According to r²SCAN+rVV10, polar orthorhombic (Pca21) ZrO2 with Ge on 6.25% of the cation sites ((111) film at -1% biaxial strain, one quasi-random Zr30Ge2O64 cell, uniform polarization reversal with oxygen crossing the cation planes, through Pbcm) (remark: this method missed its lab check; real films switch at far lower fields) has an intrinsic coercive field from max. dE/dP along the path, forward switching of 15.9 MV/cm and a backward-switching intrinsic Ec, from the steepest gradient of the energy–polarization path of 16.3 MV/cm.

According to r²SCAN+rVV10, Hf0.5Zr0.5O2 (Pca2₁) doped with Ti at 6.25% of the cation sublattice ((111) layer under equibiaxial strain of -2%, one Hf15Zr15Ti2O64 special quasi-random cell, domain-wall-free switching with interchange of spacer and polar sublayers) (remark: this method missed its lab check; real films switch at far lower fields) has an intrinsic coercive field from max. dE/dP along the path, forward switching of 10.7 MV/cm and a backward-switching intrinsic Ec, from the steepest gradient of the energy–polarization path of 10.4 MV/cm.

According to r2SCAN meta-GGA, HfO2 (Pca2₁) doped with Ce at 25% of the cation sublattice (no applied stress, one quasirandom Hf24Ce8O64 supercell, single-domain homogeneous reversal by way of the T phase (P4_2/nmc)) (remark: the same calculation in r2SCAN+rVV10 missed its lab check; the tetragonal structure is distorted; real films switch at far lower fields) has an intrinsic coercive field from max. dE/dP along the path, forward switching of 8.9 MV/cm and a backward-switching intrinsic Ec, from the steepest gradient of the energy–polarization path of 7.8 MV/cm.

According to DFT-LDA, GaN (wurtzite), Lu content 16.7% of cation sites ((0001)-oriented film at -1% epitaxial strain, biaxial, one Ga40Lu8N48 special quasirandom structure, uniform switching through the hexagonal layered (h-BN-type) phase) (remark: the same calculation in r2SCAN+rVV10 missed its lab check; real films switch at far lower fields) has an intrinsic coercive field from max. dE/dP along the path, forward switching of 39.9 MV/cm and a backward-switching intrinsic Ec, from the steepest gradient of the energy–polarization path of 40.5 MV/cm.